Computed values

non-crystalline InGaZnO<sub>4</sub> formed by cooling at 3 kelvin per picosecond, Ga atom (neighbours O at 1.78, 1.81, 1.86 and 2.00 Å; nearest metal Ga at 2.76 Å; 3.74 Å from the defect) at an O vacancy (charge +2; the missing O was bonded to 2 In, 1 Ga and 1 Zn; nearest metals Zn at 2.0 Å, In at 2.4 Å, Ga at 2.6 Å, In at 2.8 Å and Zn at 3.2 Å) by LAK on r2SCAN geometries (remark: such values missed their lab check; a learned potential made the glass) → C_Q(⁷¹Ga) 34.3 MHz, quadrupolar asymmetry 0.74
HfO<sub>2</sub>(001) (monoclinic, clean surface), Mo atom (bonded to 2 O and 2 Cl, and to 2 O of the surface) of intact adsorbed MoO2Cl2, coverage 0.95 per nm² by r2SCAN ΔSCF on r2SCAN+rVV10 geometries (remark: its lab check passed, but had no case like this; the surface is metastable, as it has a lower form; partly dissociated, with a bond stretched by over 18%; its calibration, in a metal, may not carry over; at best metastable, as a reacted form is lower; a bond of the surface opens; less sure, as electrons probably drifted into a level that the hole pulls down; functionals disagree widely; less sure for a transition metal in a compound) → molybdenum 3d5/2 ionisation energy referred to the adsorbate-free surface's vacuum level after calibration against a single measured line 238.09 eV
gaseous SnMe3(CH2Ph)⁻, doublet, anion of: (benzyl)trimethyltin by ωB97X-D3(BJ) (remark: the ion is at best metastable) → zero point energy (ZPE) 6.068 eV
zinc blende gallium monoarsenide, H interstitial, charge -1 by r2SCAN meta-GGA → d(H–As) for the 4th–6th nearest As atoms 2.90 angstrom, k<sub>stretch</sub>(H–As) for the 4th–6th nearest As 0.6 eV/Å²
3C-carborundum, O incorporated on the C sublattice next to the Si vacancy, 3C polytype, charge -1, spin 1/2, about Cs symmetry, nucleus: C with 3 Si at 1.83 Å, with the most spin by PBEsol on HSE06 geometries (remark: not a gapped ground state in this method) → A<sub>iso</sub>(¹³C) 95.4 MHz, ¹³C anisotropic hyperfine parameter b (A∥ = a + 2b) 47.0 MHz, N↑ − N↓ in the atom's Voronoi cell 0.543 electrons
gas-phase reaction InMe2(NHEt) → InMe2 + NHEt by PBE0-D3(BJ) → In-N bond length to the leaving ligand in the reactant 2.029 angstrom, Σ(Wiberg-Mayer bond orders) to the leaving ligand 0.96, relaxed force constant of the bond that breaks 275 N/m, total Bader charge of the departing ligand in the reactant complex -0.57 e, bond snapping energy (electronic, unrelaxed fragments) 303 kJ/mol
reaction H2* + I* → HI* + H* on Mo/N-terminated β-Mo2N(001) by optB88-vdW//rev-vdW-DF2 (remark: not checked against measurements) → energy of reaction with all species adsorbed separately 2.04 eV
extra Ru atom in OSG (SiCOH) with a methyl group on every Si, charge +1, mean over cells' lowest sites by r2SCAN meta-GGA (remark: this method missed its lab check; the glass is a bond-switching model) → shortest interatomic distance from Ru 1.83 angstrom
amorphous TiO<sub>2</sub> film surface with an areal OH density of 4.1/nm², reaction MoCl5 → MoCl4* + Cl* at a full inhibitor layer of butanethiol (bound by BuSH + OH* → C4H9S* + H2O; 2.7 per nm²), 1.46 nm² cell, gas at 10 Pa by transition-state theory on r2SCAN+rVV10 (remark: not checked against measurements; from a constrained structure, not a true saddle; one patch of a glass that a learned potential made; with estimated vibrations) → log10 of the forward prefactor in s⁻¹ at 400 °C, with the adsorbed state as the initial state 13.2, base-10 logarithm of the unimolecular rate constant from the adsorbed state in s⁻¹ at 400 °C 5.6
amorphous multicomponent oxide with In, Ga and Zn cations in a mole ratio of 1:4:1, Ga atom (bonded to 5 O; 3.18 Å from the defect) at an O vacancy holding two H (charge +2; as one H on metal and a hydroxyl; the missing O was bonded to 3 Ga; nearest metals Ga at 1.8 Å, Ga at 2.4 Å, Ga at 2.8 Å, Ga at 2.9 Å and Ga at 3.1 Å) by r2SCAN meta-GGA (remark: not checked against measurements; a learned potential made the glass; without the cell's charged background, about 0.2 eV higher per unit of positive charge; with the core hole its sign may differ) → initial-state Ga 1s core-level binding energy shift relative to the Ga average in the defect-free film 0.20 eV, ΔE<sub>B</sub>(Ga 1s, initial state) with respect to the same site in the defect-free cell 0.12 eV
gaseous Zn(NCO)2 by PBE0-D3(BJ) → coordination bond length Zn-N, central atom to ligand 1.768 angstrom, central Zn atomic charge from intrinsic atomic orbitals 1.46 e, Bader partial charge on the Zn centre 1.26 e
uncovered Pt(111) substrate, one impact of a neutral 6.8 eV Xe atom, incident at 45° from the normal, on a line that passes 1.59 Å from Pt at the top and 1.69 Å from Pt at the top, slab at 0 K, depths below the host's highest atom, negative above it by r2SCAN molecular dynamics (remark: one trajectory, not a mean) → instantaneous projectile kinetic energy (t = 1.3 fs) 6.87 eV, instantaneous projectile kinetic energy (t = 24 fs) 6.90 eV, instantaneous projectile kinetic energy (t = 44.4 fs) 6.90 eV, instantaneous projectile kinetic energy (t = 64.9 fs) 6.74 eV, instantaneous projectile kinetic energy (t = 85.8 fs) 6.16 eV, instantaneous projectile kinetic energy (t = 108.6 fs) 4.38 eV
bare Mo(110), surface Mo atom (bonded to 10 Mo, and to Si of the adsorbate; 0.1 Å below the adsorbate-free surface's top heavy atom) beside reacted Si2Cl6 (split into 2 × ClSi (on Mo) and 4 × Cl (on Mo)), coverage 0.89 per nm² by r2SCAN ΔSCF on r2SCAN+rVV10 geometries (remark: its lab check passed, but had no case like this; other products may be lower) → Mo 3d5/2 XPS peak position on a Fermi-referenced binding-energy scale calibrated with one measured line 227.59 eV, XPS chemical shift of Mo 3d5/2 from the substrate component -0.31 eV, initial-state contribution to the Mo 3d5/2 core-level shift relative to the substrate peak -0.28 eV, relaxation contribution to the Mo 3d5/2 chemical shift with respect to the substrate peak -0.03 eV
N_O in amorphous In-Ga-Zn-O (In:Ga:Zn = 1:1:2), at an O site originally bonded to Ga at 1.84 Å, Ga at 1.88 Å, Zn at 1.97 Å by HISS (remark: a learned potential made the glass; not checked against measurements, and a related check on crystals missed; one site in one model) → energy of the oxygen vacancy filling reaction with half a molecule of N<sub>2</sub> (defect charge 0 unfilled and -1 filled, Fermi level at the conduction band minimum, negative if favoured) -0.94 eV, energy of the oxygen vacancy filling reaction with half a molecule of N<sub>2</sub> (defect charge +2 unfilled and -1 filled, Fermi level at the conduction band minimum, negative if favoured) -0.73 eV
clean Cu(110) surface after uptake of 16.7 S atoms/nm², 0.72 nm² cell by r2SCAN+rVV10 (remark: a rebuilt layer, which a real surface needn't reach; from a provisional projection) → ICOHP_avg before modification (unbroken backbonds to Cu neighbors, lifted surface Cu coordinated to 3 added S) -0.92 eV, ICOHP averaged over the remaining back bonds to Cu after the modification step, for a lifted surface Cu bonded to 3 of the added S atoms -0.43 eV
gaseous TiF4(SMe2), name: (dimethyl sulfide)tetrafluorotitanium by ωB97X-D3(BJ) → maximum F-Ti-S angle 178 deg
the aqueous conversion of [Co(OH)3(H2O)3] (octahedral, singlet) to [Co(OH)3(H2O)2] (trigonal bipyramidal, quintet), balanced by liquid water by r2SCAN-D4/SMD//B3LYP-D4 with no outer waters (remark: not checked against measurements) → standard Gibbs energy change at 25 °C -9.1 kJ/mol
gas-phase dissociative ionization e⁻ + GeCl3(dmae) → GeCl2(dmae) + Cl⁺ + 2 e⁻, dmae: 2-dimethylaminoethoxo by PBE0-D3(BJ)//ωB97X-D3(BJ) (remark: not checked against measurements) → thermodynamic threshold (T = 0 K) 16.46 eV
Bi<sub>2</sub>Pt<sub>3</sub>Se<sub>2</sub> in I2<sub>1</sub>3, no. 199, r2SCAN structure by HSE06 + Boltzmann transport with a constant mean free path (remark: the same calculation in r2SCAN missed its lab check) → Hall carrier concentration n<sub>H</sub> at 295 K (from the magnitude of the mean R<sub>H</sub>) 2.85 ×10²² cm⁻³, Hall mobility per nanometre of carrier mean free path (T = 295 K) 0.673 cm² V⁻¹ s⁻¹
tetragonal P42/nmc phase of ZrO<sub>2</sub> with 12.5% of its cations replaced by Y, one adjacent cation plane after another along the c axis of the polar phase, and 3.12% of its O atoms removed for charge neutrality, stress-free, Zr28Y4O62 cell by GGA-PBEsol (remark: the same calculation in r2SCAN+rVV10 missed its lab check; the tetragonal cell is distorted, and is tetragonal only on average; the cell is held, and may deform if free; the atoms moved further after the cell was relaxed, which leaves some stress) → ⟨ε^S⟩, static relative permittivity 33.5, smallest principal static relative permittivity, strain-clamped 31.3, intermediate principal value of the clamped static dielectric tensor 33.6, largest principal static dielectric constant at fixed strain 35.5
Ru interstitial in a-HfSiO<sub>4</sub>, mean over cells' lowest sites by r2SCAN meta-GGA (remark: not checked against measurements; a learned potential made the glass) → (3+/4+) transition level above the valence band 0.35 eV, (2+/3+) triple donor level above the valence band 1.38 eV, (+/2+) double donor level above the valence band 2.41 eV, (0/+) donor level above the valence band 2.82 eV, (−/0) acceptor level above the valence band 3.28 eV
O interstitial in amorphous In-Zn-O (In:Zn = 1:3), at a site where it rests at charge 0 as a peroxide ion, with O bonded to Zn at 1.99 Å, In at 2.20 Å, In at 2.52 Å, and O bonded to Zn at 1.95 Å, In at 2.14 Å by HISS (remark: a learned potential made the glass; not checked against measurements, and a related check on crystals missed; one site in one model) → (2−/0) transition level below the conduction band 0.79 eV, (2−/0) transition level above the valence band 2.24 eV
clean TiN(100), N atom (in C4H12NSi; bonded to 2 C and Si, and to Ti of the surface) of the adsorbed product of the step SiMe2(NMe2)2 → SiMe2(NMe2)* + NMe2*, coverage 0.86 per nm² by RPBE ΔSCF on r2SCAN+rVV10 geometries (remark: its lab check passed, but had no case like this; the product may have lower forms; the hole is probably overscreened in this small cell) → N 1s XPS peak position on a Fermi-referenced binding-energy scale calibrated with one measured line 399.44 eV, XPS chemical shift of N 1s from the substrate component 2.22 eV
SiF<sub>2</sub>I<sub>2</sub>/MoSi<sub>2</sub>(10-11) (hexagonal phase, Si termination) by rev-vdW-DF2 → adsorption-induced change in zero-point energy 0.02 eV, net QTAIM charge on the adsorbate 0.01 e, ΔWF on adsorption, 1.07 nm² per adsorbate -0.02 eV, highest unscaled harmonic adsorbate frequency ω<sub>max</sub> 918 cm⁻¹